Computed values

* monoclinic SrGeSe2 in P21/c, no. 14, temperature: 300, mass of: Ge, mass: 207.2: Boltzmann equation in r²SCAN+rVV10, with Ge's mass set to 207.2 wave-like tunneling fraction of the lattice thermal conductivity at 300 K from the Boltzmann transport equation in r2SCAN with the mass of one element altered 7.09 %, r2SCAN BTE 4ph share of heat-carrying phonon scattering at T = 300 K with mass substitution on one element 7.8 %, mean free path above which phonons carry half of the heat at 300 K (Boltzmann transport equation, r²SCAN, altered mass for one element) 9.6 nm, r2SCAN phonon thermal conductivity in the a direction at 300 K from Boltzmann transport theory with one element's mass artificially altered 1.94 W/(m K), κL along b at 300 K (r2SCAN, phonon BTE, modified mass for one element) 1.21 W/(m K), lattice thermal conductivity along the c axis at 300 K (BTE, r2SCAN, one element's mass modified) 2.60 W/(m K)
* Ba3Hf2O7 in I4/mmm, temperature: 300, grain: 20, mass of: Hf, mass: 91.2: Boltzmann equation in r²SCAN, with Hf's mass set to 91.2 wave-like tunneling fraction of the lattice thermal conductivity at 300 K from the Boltzmann transport equation in r2SCAN with the mass of one element altered 9.21 %, r2SCAN BTE 4ph share of heat-carrying phonon scattering at T = 300 K with mass substitution on one element 17.0 %, mean free path above which phonons carry half of the heat at 300 K (Boltzmann transport equation, r²SCAN, altered mass for one element) 12.5 nm, r2SCAN phonon thermal conductivity in the a direction at 300 K from Boltzmann transport theory with one element's mass artificially altered 4.97 W/(m K), κL along b at 300 K (r2SCAN, phonon BTE, modified mass for one element) 4.97 W/(m K), lattice thermal conductivity along the c axis at 300 K (BTE, r2SCAN, one element's mass modified) 2.63 W/(m K)
* LaOI in P4/nmm, temperature: 300, mass of: I, mass: 79.9: Boltzmann equation in r²SCAN+rVV10, with I's mass set to 79.9 wave-like tunneling fraction of the lattice thermal conductivity at 300 K from the Boltzmann transport equation in r2SCAN with the mass of one element altered 1.23 %, r2SCAN BTE 4ph share of heat-carrying phonon scattering at T = 300 K with mass substitution on one element 8.7 %, mean free path above which phonons carry half of the heat at 300 K (Boltzmann transport equation, r²SCAN, altered mass for one element) 36.3 nm, r2SCAN phonon thermal conductivity in the a direction at 300 K from Boltzmann transport theory with one element's mass artificially altered 10.38 W/(m K), κL along b at 300 K (r2SCAN, phonon BTE, modified mass for one element) 10.38 W/(m K), lattice thermal conductivity along the c axis at 300 K (BTE, r2SCAN, one element's mass modified) 1.13 W/(m K)
* orthorhombic BaSbO2Cl in Cmcm, no. 63, temperature: 300, mass of: Ba, mass: 40.0: Boltzmann equation in r²SCAN, with Ba's mass set to 40 wave-like tunneling fraction of the lattice thermal conductivity at 300 K from the Boltzmann transport equation in r2SCAN with the mass of one element altered 4.33 %, r2SCAN BTE 4ph share of heat-carrying phonon scattering at T = 300 K with mass substitution on one element 7.2 %, mean free path above which phonons carry half of the heat at 300 K (Boltzmann transport equation, r²SCAN, altered mass for one element) 20.9 nm, r2SCAN phonon thermal conductivity in the a direction at 300 K from Boltzmann transport theory with one element's mass artificially altered 3.09 W/(m K), κL along b at 300 K (r2SCAN, phonon BTE, modified mass for one element) 1.99 W/(m K), lattice thermal conductivity along the c axis at 300 K (BTE, r2SCAN, one element's mass modified) 8.54 W/(m K)
* wurtz-stannite Cu2CdSiS4, temperature: 300, mass of: Cd, mass: 55.9: Boltzmann equation in r²SCAN, with Cd's mass set to 55.9 wave-like tunneling fraction of the lattice thermal conductivity at 300 K from the Boltzmann transport equation in r2SCAN with the mass of one element altered 4.18 %, r2SCAN BTE 4ph share of heat-carrying phonon scattering at T = 300 K with mass substitution on one element 13.0 %, mean free path above which phonons carry half of the heat at 300 K (Boltzmann transport equation, r²SCAN, altered mass for one element) 108.8 nm, r2SCAN phonon thermal conductivity in the a direction at 300 K from Boltzmann transport theory with one element's mass artificially altered 4.02 W/(m K), κL along b at 300 K (r2SCAN, phonon BTE, modified mass for one element) 3.41 W/(m K), lattice thermal conductivity along the c axis at 300 K (BTE, r2SCAN, one element's mass modified) 4.36 W/(m K)
* monoclinic AgZnInS3 in Cm, no. 8, temperature: 300, mass of: S, mass: 79.0: Boltzmann equation in r²SCAN+rVV10, with S's mass set to 79 wave-like tunneling fraction of the lattice thermal conductivity at 300 K from the Boltzmann transport equation in r2SCAN with the mass of one element altered 6.14 %, r2SCAN BTE 4ph share of heat-carrying phonon scattering at T = 300 K with mass substitution on one element 32.3 %, mean free path above which phonons carry half of the heat at 300 K (Boltzmann transport equation, r²SCAN, altered mass for one element) 20.4 nm, r2SCAN phonon thermal conductivity in the a direction at 300 K from Boltzmann transport theory with one element's mass artificially altered 1.58 W/(m K), κL along b at 300 K (r2SCAN, phonon BTE, modified mass for one element) 2.19 W/(m K), lattice thermal conductivity along the c axis at 300 K (BTE, r2SCAN, one element's mass modified) 1.37 W/(m K)
* cubic zinc aluminum selenide in Fd-3m, no. 227, temperature: 300, mass of: Zn, mass: 161.0: Boltzmann equation in r²SCAN, with Zn's mass set to 161 wave-like tunneling fraction of the lattice thermal conductivity at 300 K from the Boltzmann transport equation in r2SCAN with the mass of one element altered 5.94 %, r2SCAN BTE 4ph share of heat-carrying phonon scattering at T = 300 K with mass substitution on one element 5.7 %, mean free path above which phonons carry half of the heat at 300 K (Boltzmann transport equation, r²SCAN, altered mass for one element) 109.9 nm, r2SCAN phonon thermal conductivity in the a direction at 300 K from Boltzmann transport theory with one element's mass artificially altered 6.11 W/(m K), κL along b at 300 K (r2SCAN, phonon BTE, modified mass for one element) 6.11 W/(m K), lattice thermal conductivity along the c axis at 300 K (BTE, r2SCAN, one element's mass modified) 6.11 W/(m K)
* K2NiF4-type barium orthostannate, temperature: 300, mass of: Sn, mass: 300.0: Boltzmann equation in r²SCAN, with Sn's mass set to 300 wave-like tunneling fraction of the lattice thermal conductivity at 300 K from the Boltzmann transport equation in r2SCAN with the mass of one element altered 3.10 %, r2SCAN BTE 4ph share of heat-carrying phonon scattering at T = 300 K with mass substitution on one element 7.8 %, mean free path above which phonons carry half of the heat at 300 K (Boltzmann transport equation, r²SCAN, altered mass for one element) 34.8 nm, r2SCAN phonon thermal conductivity in the a direction at 300 K from Boltzmann transport theory with one element's mass artificially altered 7.02 W/(m K), κL along b at 300 K (r2SCAN, phonon BTE, modified mass for one element) 7.02 W/(m K), lattice thermal conductivity along the c axis at 300 K (BTE, r2SCAN, one element's mass modified) 4.55 W/(m K)
* rhombohedral SrZr(BO3)2 in R-3, no. 148, temperature: 300, mass of: Sr, mass: 40.1: Boltzmann equation in r²SCAN, with Sr's mass set to 40.1 wave-like tunneling fraction of the lattice thermal conductivity at 300 K from the Boltzmann transport equation in r2SCAN with the mass of one element altered 6.72 %, r2SCAN BTE 4ph share of heat-carrying phonon scattering at T = 300 K with mass substitution on one element 9.2 %, mean free path above which phonons carry half of the heat at 300 K (Boltzmann transport equation, r²SCAN, altered mass for one element) 13.5 nm, r2SCAN phonon thermal conductivity in the a direction at 300 K from Boltzmann transport theory with one element's mass artificially altered 6.08 W/(m K), κL along b at 300 K (r2SCAN, phonon BTE, modified mass for one element) 6.08 W/(m K), lattice thermal conductivity along the c axis at 300 K (BTE, r2SCAN, one element's mass modified) 3.59 W/(m K)
* orthorhombic barium tetratitanate in Pmmn, no. 59, temperature: 300, mass of: Ba, mass: 55.0: Boltzmann equation in r²SCAN, with Ba's mass set to 55 wave-like tunneling fraction of the lattice thermal conductivity at 300 K from the Boltzmann transport equation in r2SCAN with the mass of one element altered 28.63 %, r2SCAN BTE 4ph share of heat-carrying phonon scattering at T = 300 K with mass substitution on one element 12.1 %, mean free path above which phonons carry half of the heat at 300 K (Boltzmann transport equation, r²SCAN, altered mass for one element) 2.8 nm, r2SCAN phonon thermal conductivity in the a direction at 300 K from Boltzmann transport theory with one element's mass artificially altered 3.78 W/(m K), κL along b at 300 K (r2SCAN, phonon BTE, modified mass for one element) 1.79 W/(m K), lattice thermal conductivity along the c axis at 300 K (BTE, r2SCAN, one element's mass modified) 2.14 W/(m K)
* monoclinic AgZn2GaTe4 in Cm, no. 8, temperature: 300, grain: 20, mass of: Zn, mass: 112.4: Boltzmann equation in r²SCAN+rVV10, with Zn's mass set to 112.4 wave-like tunneling fraction of the lattice thermal conductivity at 300 K from the Boltzmann transport equation in r2SCAN with the mass of one element altered 4.00 %, r2SCAN BTE 4ph share of heat-carrying phonon scattering at T = 300 K with mass substitution on one element 21.0 %, mean free path above which phonons carry half of the heat at 300 K (Boltzmann transport equation, r²SCAN, altered mass for one element) 27.8 nm, r2SCAN phonon thermal conductivity in the a direction at 300 K from Boltzmann transport theory with one element's mass artificially altered 1.90 W/(m K), κL along b at 300 K (r2SCAN, phonon BTE, modified mass for one element) 2.59 W/(m K), lattice thermal conductivity along the c axis at 300 K (BTE, r2SCAN, one element's mass modified) 1.67 W/(m K)
* Ruddlesden–Popper Sr4Ti3O10, temperature: 300, mass of: Sr, mass: 40.1: Boltzmann equation in r²SCAN, with Sr's mass set to 40.1 wave-like tunneling fraction of the lattice thermal conductivity at 300 K from the Boltzmann transport equation in r2SCAN with the mass of one element altered 27.33 %, r2SCAN BTE 4ph share of heat-carrying phonon scattering at T = 300 K with mass substitution on one element 20.5 %, mean free path above which phonons carry half of the heat at 300 K (Boltzmann transport equation, r²SCAN, altered mass for one element) 2.3 nm, r2SCAN phonon thermal conductivity in the a direction at 300 K from Boltzmann transport theory with one element's mass artificially altered 5.03 W/(m K), κL along b at 300 K (r2SCAN, phonon BTE, modified mass for one element) 5.03 W/(m K), lattice thermal conductivity along the c axis at 300 K (BTE, r2SCAN, one element's mass modified) 2.62 W/(m K)
* PbGe2O6 in P-31m, temperature: 300, mass of: Pb, mass: 91.2: Boltzmann equation in r²SCAN, with Pb's mass set to 91.2 wave-like tunneling fraction of the lattice thermal conductivity at 300 K from the Boltzmann transport equation in r2SCAN with the mass of one element altered 1.93 %, r2SCAN BTE 4ph share of heat-carrying phonon scattering at T = 300 K with mass substitution on one element 2.3 %, mean free path above which phonons carry half of the heat at 300 K (Boltzmann transport equation, r²SCAN, altered mass for one element) 70.3 nm, r2SCAN phonon thermal conductivity in the a direction at 300 K from Boltzmann transport theory with one element's mass artificially altered 22.55 W/(m K), κL along b at 300 K (r2SCAN, phonon BTE, modified mass for one element) 22.55 W/(m K), lattice thermal conductivity along the c axis at 300 K (BTE, r2SCAN, one element's mass modified) 18.83 W/(m K)
* Zr3SiO8 in P-43m, temperature: 300, grain: 20, mass of: Zr, mass: 47.9: Boltzmann equation in r²SCAN, with Zr's mass set to 47.9 wave-like tunneling fraction of the lattice thermal conductivity at 300 K from the Boltzmann transport equation in r2SCAN with the mass of one element altered 6.66 %, r2SCAN BTE 4ph share of heat-carrying phonon scattering at T = 300 K with mass substitution on one element 6.0 %, mean free path above which phonons carry half of the heat at 300 K (Boltzmann transport equation, r²SCAN, altered mass for one element) 14.8 nm, r2SCAN phonon thermal conductivity in the a direction at 300 K from Boltzmann transport theory with one element's mass artificially altered 8.32 W/(m K), κL along b at 300 K (r2SCAN, phonon BTE, modified mass for one element) 8.32 W/(m K), lattice thermal conductivity along the c axis at 300 K (BTE, r2SCAN, one element's mass modified) 8.32 W/(m K)
* chalcopyrite MgSnP2, temperature: 300, mass of: Mg, mass: 300.0: Boltzmann equation in r²SCAN, with Mg's mass set to 300 wave-like tunneling fraction of the lattice thermal conductivity at 300 K from the Boltzmann transport equation in r2SCAN with the mass of one element altered 0.81 %, r2SCAN BTE 4ph share of heat-carrying phonon scattering at T = 300 K with mass substitution on one element 8.6 %, mean free path above which phonons carry half of the heat at 300 K (Boltzmann transport equation, r²SCAN, altered mass for one element) 565.6 nm, r2SCAN phonon thermal conductivity in the a direction at 300 K from Boltzmann transport theory with one element's mass artificially altered 12.60 W/(m K), κL along b at 300 K (r2SCAN, phonon BTE, modified mass for one element) 12.60 W/(m K), lattice thermal conductivity along the c axis at 300 K (BTE, r2SCAN, one element's mass modified) 13.45 W/(m K)
* Sr3SbBO3 in P63/mmc, temperature: 300, mass of: Sb, mass: 35.6: Boltzmann equation in r²SCAN+rVV10, with Sb's mass set to 35.6 wave-like tunneling fraction of the lattice thermal conductivity at 300 K from the Boltzmann transport equation in r2SCAN with the mass of one element altered 3.36 %, r2SCAN BTE 4ph share of heat-carrying phonon scattering at T = 300 K with mass substitution on one element 5.6 %, mean free path above which phonons carry half of the heat at 300 K (Boltzmann transport equation, r²SCAN, altered mass for one element) 51.2 nm, r2SCAN phonon thermal conductivity in the a direction at 300 K from Boltzmann transport theory with one element's mass artificially altered 3.74 W/(m K), κL along b at 300 K (r2SCAN, phonon BTE, modified mass for one element) 3.74 W/(m K), lattice thermal conductivity along the c axis at 300 K (BTE, r2SCAN, one element's mass modified) 3.33 W/(m K)